First-principles data

FeMn2F6 (P42/mnm) | r²SCAN+U | specific heat at constant volume at 298 K 0.702 J/(g K)
Pr2Be2GeO7 (P-421m) | DFT (r2SCAN) | specific heat at constant volume at 298 K 0.431 J/(g K)
Cr2ZnSrO8 (R-3) | DFT (r2SCAN) | specific heat at constant volume at 298 K 0.571 J/(g K)
AlScAg2Se4 (Pmn21) | r²SCAN+rVV10 | specific heat at constant volume at 298 K 0.310 J/(g K)
CsNH2SO3 (P21/c) | DFT (r2SCAN) | specific heat at constant volume at 298 K 0.494 J/(g K)
Ti4Sc2O9 (Cc) | r²SCAN+U | specific heat at constant volume at 298 K 0.671 J/(g K)
CuHo3GeS7 (P63) | DFT (r2SCAN) | specific heat at constant volume at 298 K 0.318 J/(g K)
FeMg6O8 (Fm-3m) | r²SCAN+U | specific heat at constant volume at 298 K 0.820 J/(g K)
Y3LuO6 (C2) | DFT (r2SCAN) | specific heat at constant volume at 298 K 0.374 J/(g K)
chalcopyrite AlGaAs2 (I-42d) | DFT (r2SCAN) | specific heat at constant volume at 298 K 0.366 J/(g K)
MnBa2O3 (C2/c) | r²SCAN+U | specific heat at constant volume at 298 K 0.352 J/(g K)
γ-MnP4 | DFT (r2SCAN) | specific heat at constant volume at 298 K 0.551 J/(g K)
CoTiF6 (R-3) | r²SCAN+U | specific heat at constant volume at 298 K 0.743 J/(g K)
C4H12N2S2Zn (C2/c) | r²SCAN+rVV10 | specific heat at constant volume at 298 K 0.897 J/(g K)
RhNbO4 (I41md) | DFT (r2SCAN) | specific heat at constant volume at 298 K 0.423 J/(g K)
Ho2O2CN2 (P-3m1) | DFT (r2SCAN) | specific heat at constant volume at 298 K 0.314 J/(g K)
C6H10EuN3O11P2 (C2/c) | r²SCAN+rVV10 | specific heat at constant volume at 298 K 0.723 J/(g K)
Cu3O2H2F4 (P21/c) | DFT (r2SCAN) | specific heat at constant volume at 298 K 0.648 J/(g K)
NiLaTeO6 (C2) | r²SCAN+U | specific heat at constant volume at 298 K 0.399 J/(g K)
Tm2Cu(SO4)2(TeO3)2 (P-1) | DFT (r2SCAN) | specific heat at constant volume at 298 K 0.391 J/(g K)
Ca3AlP3 (Pnma) | DFT (r2SCAN) | specific heat at constant volume at 298 K 0.656 J/(g K)
Mn2Ba3O8 (R-3m) | r²SCAN+U | specific heat at constant volume at 298 K 0.397 J/(g K)
AlAgBa2S4 (P21/c) | r²SCAN+rVV10 | specific heat at constant volume at 298 K 0.341 J/(g K)
CuEr2B4O10 (P21/c) | DFT (r2SCAN) | specific heat at constant volume at 298 K 0.415 J/(g K)
ZnMnTiP3O12 (Cc) | r²SCAN+U | specific heat at constant volume at 298 K 0.650 J/(g K)
Ge2P2S6 (Pc) | r²SCAN+rVV10 | specific heat at constant volume at 298 K 0.537 J/(g K)
low-temperature Ru2Ge3 | DFT (r2SCAN) | specific heat at constant volume at 298 K 0.274 J/(g K)
Sm3WO9B (P63) | DFT (r2SCAN) | specific heat at constant volume at 298 K 0.321 J/(g K)
VSr2N3 (C2/c) | DFT (r2SCAN) | specific heat at constant volume at 298 K 0.437 J/(g K)
MnN4H8Cl2 (C2/m) | r²SCAN+rVV10 | specific heat at constant volume at 298 K 0.914 J/(g K)
TiLa2O5 (Pnma) | DFT (r2SCAN) | specific heat at constant volume at 298 K 0.395 J/(g K)
Ba(O2)F3 (P-1) | r²SCAN+rVV10 | specific heat at constant volume at 298 K 0.576 J/(g K)